When FeBrCl in No. 36 is calculated with hybrid DFT (HSE06), the calculated band gap is 3.04 eV.

When Mn<sub>3</sub>RhPt<sub>12</sub> in No. 123 is calculated with DFT (r2SCAN), the mean Bader atomic volume of manganese is 9.5 Å³, the mean Bader atomic volume of rhodium is 13.4 Å³ and the mean Bader atomic volume of platinum is 16.5 Å³.

We ran DFT (r2SCAN) on K3HgPb4 in Pmmn and found that its DOS at E<sub>F</sub> with SOC is 0.34 per eV per atom.

We ran r2SCAN+rVV10 on SrScBi<sub>3</sub> in No. 57 and found that its mean Bader atomic volume of strontium is 21.2 Å³, its mean Bader atomic volume of scandium is 12.9 Å³ and its mean Bader atomic volume of bismuth is 41.2 Å³.

We ran DFT (r2SCAN) on Sc2Ru2Ga in Immm and found that its gallium 4p occupation number per atom is 2.3 and its Ga 4p-band center vs. E<sub>F</sub> (occupied states) is -3.04 eV.

We ran DFT (r2SCAN) on Mg<sub>5</sub>In<sub>6</sub>Bi in No. 71 and found that its CIELAB lightness L* is 94, its redness (a*) is 0.00, its yellowness (b*) is 1 and its C* (CIELAB color) is 1.

We ran r2SCAN+U+rVV10 on CsTi<sub>2</sub>Br<sub>7</sub> in No. 11 and found that its mean Bader atomic volume of cesium is 38.4 Å³, its mean Bader atomic volume of titanium is 10.4 Å³ and its mean Bader atomic volume of bromine is 35.7 Å³.

We ran DFT (r2SCAN) on Ba<sub>10</sub>TiRu<sub>4</sub>O<sub>20</sub> in No. 42 and found that its volume magnetization μ<sub>0M</sub> is 0.18 T and its spin polarisation at the Fermi level is -92 %.